Calculated properties

hydroxylated monoclinic ZrO2 (-111) facet with 4.5 μ-OH groups per nm², Cl atom (in Cl2Hf; bonded to Hf) of the adsorbed product of the step O-H* + O-HfCl3* → (O)2HfCl2* + HCl (earlier: HfCl4 binds at O-H and loses Cl as HCl), coverage 0.75 per nm² / HSE06 ΔSCF on r²SCAN+rVV10 geometries (remark: its lab check passed, but had no case like this; the product may have lower forms) / Cl 2p3/2 binding energy (referenced to the vacuum level of the adsorbate-free surface, calibrated to one measured line) 202.74 eV
slab model of the monoclinic Hf0.5Zr0.5O2 (001) surface (P21/c, free-standing, 6 cation layers), Hf and Zr in alternate planes, 2×1 cell, bare, doped with 1 La for Hf and 1 F for O per 53 Å² cell, dopants in the second cation layer at the face with the lower vacuum level before doping / PBEsol on r²SCAN+rVV10 geometries (remark: not checked against measurements) / La solution energy with hexagonal La2O3 and HF as sources and monoclinic HfO2 and H2O as sinks -0.862 eV per La / change in vacuum level difference upon doping (initially higher-E_vac face minus initially lower-E_vac face) -0.52 eV
β-gallia, Cr substituting for Ga, octahedral Ga site, charge +1, 2 unpaired electrons, no free-carrier scattering, 1e20 defects/cm³ / HSE06 (partly with r²SCAN force constants) + T-matrix and Boltzmann transport (remark: the same calculation in r2SCAN missed its lab check on dopants that give free carriers; the defect's scattering is probably a little low; leaves out scattering by the defect's spin or reorientation; the change in the bonds probably reaches beyond the atoms calculated) / average phonon-defect relaxation rate 1/τ at 1.5 THz, force-constant change only 9.6 ns⁻¹ / average phonon-defect relaxation rate 1/τ at 2 THz, force-constant change only 60 ns⁻¹ / average phonon-defect relaxation rate 1/τ at 3 THz, force-constant change only 51 ns⁻¹ / average phonon-defect relaxation rate 1/τ at 4 THz, force-constant change only 37 ns⁻¹ / average phonon-defect relaxation rate 1/τ at 6 THz, force-constant change only 39 ns⁻¹
zinc-blende GaAs (F-43m), interstitial C, net spin 2 μB at charge 0 and 1 μB at charge -1 / r2SCAN (remark: the spin is unsure; other motions may carry the capture; one vibration describes it poorly; such barriers missed their lab check, and real ones can be far lower) / ΔE_b for h⁺ capture (Marcus), initial charge state -1 0.12 eV
amorphous Si2N2O, reaction Si-N + CH3OH → Si-OCH3 + H-N of one molecule with one Si-N bond, mean over 3 typical bonds / r²SCAN on r²SCAN+rVV10 geometries (remark: barely checked against measurements; a learned potential made the glass; probably about 0.2 eV too low, to judge by coupled cluster on molecules; at some sites the attacked bond doesn't fully break; at some sites it includes the molecule's move from another atom, where it may react more easily) / activation energy relative to the molecule's lowest-energy state next to the bond 1.97 eV
elementary step Al(CH3)3* → Al(CH3)2* + CH3* on Al3Sc(111) (Al/Sc termination) precovered with 8.6 CH3 per nm², 1.16 nm² cell / RPBE//rev-vdW-DF2 (remark: the barrier may be too high, as the path starts above the reactants' lowest state; the reactant is unbound in this method, so this means little) / activation barrier relative to the adsorbed reactant 2.85 eV
(2×1) Si(100) with one chlorine atom chemisorbed on each atom of the surface dimers, etch step (*Si)2(*SiCl)SiCl + ClF(g) → (*Si)2SiClF + *SiCl2 (ClF breaking the Si-Si dimer bond), 1.18 nm² cell / r²SCAN+rVV10 (remark: not checked against measurements) / adsorption energy E_ads before reaction (negative = exothermic) -0.21 eV / ΔE_r for the best of the sites examined (separated reactants to product) -3.99 eV
initially bare NiSi(010), in the setting Pnma, whose b is the shortest axis, after adsorbing 10.6 O per nm², reaction H2O(g) → O(surface) + H2(g), 1.13 nm² cell / rev-vdW-DF2//r²SCAN+rVV10 (remark: not checked against measurements; a rebuilt layer, which a real surface needn't reach; the starting surface has a lower form) / cumulative average reaction energy up to this coverage, starting from zero -1.46 eV